Zn in the Σ = 5 (310) symmetric tilt boundary of fcc Rh, tilt axis [001], substitutional solute on the Rh site, 1.09 atoms nm⁻² by LAK + Landauer transport (remark: the same calculation in r2SCAN missed its lab check on pure metals' clean boundaries; may not be converged) -> solute contribution to the specific grain boundary resistance 0.030 fΩ m², specific resistance 0.532 fΩ m², mean probability of electron backscattering at the interface 55.9 %, areal Landauer conductance 1.050 ×10¹⁵ S/m²
symmetric [1-10] tilt boundary Σ19 (116) with O solute in its core in body-centred cubic W, interstitial solute, N/A = 3.23 nm⁻² by PBEsol + Landauer transport (remark: the same calculation in r2SCAN missed its lab check on pure metals' clean boundaries; the functionals differ widely on the added resistance; may not be converged) -> solute contribution to the specific grain boundary resistance 0.070 fΩ m², specific resistance 1.26 fΩ m², mean probability of electron backscattering at the interface 54.6 %, areal Landauer conductance 0.4348 ×10¹⁵ S/m²
Sn_Cu at the (211) twin boundary in θ-CuAl₂, solute coverage 1.36 atoms/nm² by PBEsol + Landauer transport (remark: the same calculation in r2SCAN missed its lab check on pure metals' clean boundaries; may include another fault beside the boundary; a lower, rearranged form isn't counted; may not be converged) -> solute contribution to the specific grain boundary resistance 0.026 fΩ m², specific resistance 0.893 fΩ m², mean probability of electron backscattering at the interface 46.8 %, areal Landauer conductance 0.5244 ×10¹⁵ S/m²
Mg at the Σ3 (110) twist grain boundary in bcc Mo, substituting for Mo, 2.37 solute atoms per nm² by PBEsol + Landauer transport (remark: the same calculation in r2SCAN missed its lab check on pure metals' clean boundaries; the solute hardly binds there; the solute's site lies off the boundary plane; may not be converged) -> solute contribution to the specific grain boundary resistance 0.161 fΩ m², specific resistance 0.902 fΩ m², mean probability of electron backscattering at the interface 51.9 %, areal Landauer conductance 0.5756 ×10¹⁵ S/m²
H at the Σ9 (114)[1-10] symmetric tilt grain boundary in fcc Cu, interstitial, 3.69 solute atoms per nm² by LAK + Landauer transport (remark: the same calculation in r2SCAN missed its lab check on pure metals' clean boundaries; a lower structure may exist; may not be converged) -> solute contribution to the specific grain boundary resistance 0.11 fΩ m², specific resistance 0.232 fΩ m², mean probability of electron backscattering at the interface 20.8 %, areal Landauer conductance 0.8952 ×10¹⁵ S/m²